Simulation summary

- tetragonal Rb2HgO2(101) on a tetragonal SnO2(100) substrate, coincidence cell 3: r²SCAN+rVV10 ideal work of separation 0.382 J m-2, minimum atom–atom distance between film and substrate 2.99 Å, dipole-induced potential shift at the interface -2.84 eV
- zinc-blende ZnSe (F-43m): HSE06 with spin-orbit coupling where it matters, over all directions conduction-band effective mass 0.14 m₀; vs experiment: electron mass = 0.16 m_e (zone-centre band edge, estimated for 0 K)
- 2D heterostructure PtTe2/MoxW1−xSe2 (x = 0.25): HSE06 with r²SCAN's spin-orbit shift computed bandgap of Mo0.25W0.75Se2 1.74 eV, computed bandgap of PtTe2 0.646 eV
- cubic Ca(111) on a rhombohedral KErS2(0001) substrate: r²SCAN+rVV10 minimum atom–atom distance between film and substrate 4.32 Å, dipole-induced potential shift at the interface 1.04 eV
- rhombohedral GaF3(10-14) on orthorhombic Sr2Nb2O7(010): r²SCAN+rVV10 with HSE06 band edges band offset VBM(GaF3) − VBM(Sr2Nb2O7) -2.46 eV, band offset CBM(GaF3) − CBM(Sr2Nb2O7) 1.25 eV
- Pnma MoGe2(001) on P63/mmc Er(0001): r²SCAN+rVV10 ideal work of separation 3.84 J m-2, minimum atom–atom distance between film and substrate 2.79 Å, work function of MoGe2 minus that of Er 1.98 eV
- Fd-3m YIr2(111) on Fm-3m YSb(100): r²SCAN+rVV10 ideal work of separation 2.34 J m-2, minimum atom–atom distance between film and substrate 2.59 Å, work function of YIr2 minus that of YSb -0.484 eV
- cubic Ta3Al2C(100) on a rock-salt NdN(100) substrate: r²SCAN+rVV10 minimum atom–atom distance between film and substrate 1.83 Å, dipole-induced potential shift at the interface 1.64 eV
- tetragonal AgAlS2(101) on tetragonal AgGaS2(101): r²SCAN+rVV10 with HSE06 band edges band offset VBM(AgAlS2) − VBM(AgGaS2) -0.314 eV, band offset CBM(AgAlS2) − CBM(AgGaS2) 0.607 eV
- trigonal ZrTe2(0001) on an orthorhombic AlInN2(100) [wurtzite (11-20)] substrate, coincidence cell 3: r²SCAN+rVV10 (remark: this method failed a lab check: work of separation) ideal work of separation 0.465 J m-2
- marcasite-type CuSe2(010) on a hexagonal ZrB2(10-11) substrate: r²SCAN+rVV10 ideal work of separation 2.32 J m-2, minimum atom–atom distance between film and substrate 2.02 Å, work function of CuSe2 minus that of ZrB2 1.13 eV
- Pnma Sn2S3(101) on P21/m HfSe3(001): r²SCAN+rVV10 ideal work of separation 0.159 J m-2, minimum atom–atom distance between film and substrate 3.56 Å, dipole-induced potential shift at the interface -0.213 eV